DFT results

| Compound | System | Functional | Remark | Shortest oxygen–titanium distance, from the molecule to the surface [Å] | Shortest molybdenum–fluorine distance, from the molecule to the surface [Å] | Maximum Mo-O bond elongation upon adsorption [%] | Total Bader charge of the adsorbed molecule [e] |
|---|---|---|---|---|---|---|---|
| F-terminated TiN(111) (a full F monolayer on the sites of the next N layer) | MoO2Cl2 adsorbed, surface cell area 0.93 nm² | r2SCAN+rVV10 | includes a rearrangement of the surface | 1.97 | 2.10 | 20 | -0.64 |